- C15 Cr2Zr: DFT-r2SCAN (remark: without LO-TO splitting) highest-frequency Γ mode without LO–TO splitting 329 cm^-1
- rhombohedral LaNiCu2 (space group R3m): vdW-DF-cx DOS within ~0.2 eV of E_F 0.528 states/eV per atom, average Fermi velocity 3.680 10⁵ m/s
- monoclinic BaLaPd2P2 (space group C2/m): DFT-r2SCAN DOS within ~0.4 eV of E_F 0.274 states/eV per atom
- tetragonal Mg3ZnO4 (space group P4/mmm), -1.5% uniaxial strain along [100]: TM volume 9 Å^3/atom
- tetragonal ScPt2Si2 (space group I4/mmm): vdW-DF-C09 volume 16 Å^3/atom
- SnCd5S2Te4 (space group Cm), on the lattice of SnGe5S2Te4: DFT-PBEsol DOS within ~0.4 eV of E_F 0.220 states/eV per atom
- HfIrCuIn (space group F-43m): DFT-r2SCAN volume 17 Å^3/atom
- monoclinic Cd4SeS2Te (space group Cm): DFT-HSE06 computed band gap 1.2 eV
- monoclinic Ra4Sr2Se5S (space group C2/m): PET-MAD-S 1.6+D3(BJ) (machine-learned potential) VRH shear modulus G 23.12 GPa, modulus of elasticity (Hill average) 57.96 GPa, largest normal-mode wavenumber at the simulation cell's Brillouin-zone center 194.6 cm^-1, mixing energy relative to Ra2SrS3 and Ra2SrSe3 in the Immm structure 3.960 meV/atom, ν_H 0.254, polycrystalline longitudinal elastic wave velocity v_l 3.460 km/s
- monoclinic FeNi2Te4 (space group C2/m), at 5 GPa: DFT-PBEsol volume 18 Å^3/atom
- tetragonal ZrNbSi2As2 (space group P4mm): DFT-PBEsol volume 17 Å^3/atom
- orthorhombic TaMo3 (space group Immm): DFT-HSE06 volume 16 Å^3/atom
- rhombohedral TiSiC2 (space group R3m), +2% biaxial strain in the (0001) plane, other dimensions held: DFT-PBEsol (remark: doubtful) average electronic part of the relative permittivity 13.98, n_avg (long-wavelength limit, mean over directions) 3.739
- tetragonal Mg2LaZn2 (space group I4/mmm), -2% biaxial strain in the (110) plane: SevenNet-l3i5 (machine-learned potential) softest optical mode frequency at q = 0 (negative if unstable) 56.84 cm^-1
- orthorhombic HgCdSSe (space group Pmm2): HSE03 computed band gap 0.7 eV
- orthorhombic Nb2Ni2SiGe (space group Imma): DFT-r2SCAN avg. distance from Ge to its 4 NNs 2.358 Å